Simulation summary

r2SCAN gives Be6 Co1 Ni1 [P4/mmm] a modulus of rigidity of 95 GPa and a Young's modulus of 236 GPa.

r2SCAN predicts that Fe1 N2 Y1 [P4/mmm] has a volume per atom of 12 Å³/atom.

r2SCAN gives Hf1 V2 [I4_1/amd] a maximum on-site magnetic moment of 1.08 μB, a volume magnetization μ0M of 0.00 T, a modulus of the electron spin polarization P(EF) of 0.0 % and an energy of the lowest non-ferromagnetic order relative to the ferromagnetic state of -21 meV per magnetic atom.

r²SCANh gives Mg2 Si1 [Fm-3m] a calculated bandgap of 0.8 eV. In experiments on Mg2 Si1 (Fm-3m), the band gap is 0.77 eV (antifluorite, 0 K, indirect).

HSE06 gives Al1 O3 Pr1 [R-3c] (remark: 4f levels left out) a calculated direct gap Eg^dir of 5.61 eV.

r²SCAN+U predicts that La1 Mn1 O4 [I4_1/amd] has a mass density of 4.78 g/cm3 and an E_compound − E_competing phases of 70 meV/atom.

HSE06 gives Cs1 K1 S3 [Cmc2_1] a calculated bandgap of 2.3 eV.

r²SCAN+U gives Cr1 Na2 O3 [C2/m] a maximum on-site magnetic moment of 1.72 μB, a volume magnetization μ0M of 0.00 T and an energy of the lowest non-ferromagnetic order relative to the ferromagnetic state of -6 meV per magnetic atom.

r2SCAN predicts that GdBi2O4F [I-4m2] has a maximum on-site magnetic moment of 6.88 μB, a volume magnetization μ0M of 0.00 T and an energy of the lowest non-ferromagnetic order relative to the ferromagnetic state of -1 meV per magnetic atom.

r2SCAN gives Co2 Fe3 Y1 [Cccm] a maximum on-site magnetic moment of 2.80 μB, a volume magnetization μ0M of 1.43 T, a modulus of the electron spin polarization P(EF) of 58 % and an energy of the lowest non-ferromagnetic order relative to the ferromagnetic state of 158 meV per magnetic atom.

r2SCAN gives Ba1 Pb3 Pd5 [Cmcm] (no spin) a volume per atom of 23 Å³/atom.

PBE predicts that Co1 La1 O2 [R-3m] has a ΔHf of -2.1 eV per atom.

HSE06 gives Na2CdO2 [Pna21] an E_compound − E_competing phases of 20 meV/atom.

r²SCANh gives O9 Rb2 Sr2 U2 [P-3m1] a ΔHf of -3.1 eV per atom.

PBE gives CsMnPdCl5 [Imma] a ΔHf of -1.1 eV per atom.

r2SCAN gives Be1 Cr2 S4 [Pnma] a volume per atom of 17 Å³/atom.

PBE predicts that F6 Pb1 Pt1 [R-3] has a calculated direct gap Eg^dir of 2.27 eV.

a study of an altermagnet's splitting in HSE06 (with r²SCAN's k-mesh correction) predicts that F6 K1 Nb2 [Cc] has a HSE06 mean altermagnetic band splitting of 0.029 eV.

HSE06 gives F2 La1 Lu1 O2 [P2/c] a calculated direct gap Eg^dir of 6.35 eV, a mass density of 7.03 g/cm3 and an E_compound − E_competing phases of 16 meV/atom.

r²SCAN+D4 predicts that ordered CI6.5Cl2.5 [P1] has a ΔHf of 0.0 eV per atom.

r2SCAN predicts that La2MoO6 [P-3m1] has a ΔHf of -3.0 eV per atom.

r2SCAN predicts that Pd2SbTe [P-6m2] has a volume per atom of 21 Å³/atom.

r2SCAN predicts that Ag2 Cs2 F9 [I4/m] has a ΔHf of -1.7 eV per atom.

r2SCAN predicts that Ca1 Fe1 N1 [P4_2/mmc] has a maximum on-site magnetic moment of 2.24 μB, a volume magnetization μ0M of 0.00 T, a modulus of the electron spin polarization P(EF) of 0.0 % and an energy of the lowest non-ferromagnetic order relative to the ferromagnetic state of -387 meV per magnetic atom.